formula & space group & theory & Voigt–Reuss–Hill shear modulus [GPa] & Young's modulus (Voigt–Reuss–Hill average) [GPa] & elastic tensor component C$_{11}$ [GPa] & elastic tensor component C$_{12}$ [GPa] & elastic tensor component C$_{13}$ [GPa] & elastic tensor component C$_{33}$ [GPa] \\
\hline
InAl4N3As2 & I-4m2 & PET-OMAD-S (machine-learned potential) & 53.33 & 139.6 & 183.7 & 89.25 & 102.2 & 145.3 \\